Computed values

- rock-salt GaN co-doped with 12.5 at.% Zn and 12.5 at.% Ge (cation basis), zero stress, one Ga$_{36}$Zn$_{6}$Ge$_{6}$N$_{48}$ special quasirandom structure (SQS): r2SCAN+rVV10 effective coordination number of Ga 5.9, mean bond length of Ga 2.104 Å, effective coordination number of Ge 5.9, mean bond length of Ge 2.034 Å, effective coordination number of Zn 5.9, mean bond length of Zn 2.181 Å
- planar-constrained hexagonal h-GaN with 8.33% of the cations replaced by Ca and 8.33% by Si, 0% biaxial strain relative to the wurtzite phase's (0001) plane, one Ga$_{40}$Ca$_{4}$Si$_{4}$N$_{48}$ SQS cell: r2SCAN+rVV10 effective coordination number of Ga 3.2, mean bond length of Ga 1.861 Å, effective coordination number of Ca 4.2, mean bond length of Ca 2.177 Å, effective coordination number of Si 3.5, mean bond length of Si 1.745 Å
- planar-constrained hexagonal h-GaN with 16.7% of the cations replaced by Ca and 16.7% by Si, 0% biaxial strain relative to the wurtzite phase's (0001) plane, one Ga$_{32}$Ca$_{8}$Si$_{8}$N$_{48}$ SQS cell: r2SCAN+rVV10 effective coordination number of Ga 3.3, mean bond length of Ga 1.885 Å, effective coordination number of Ca 4.3, mean bond length of Ca 2.241 Å, effective coordination number of Si 3.7, mean bond length of Si 1.749 Å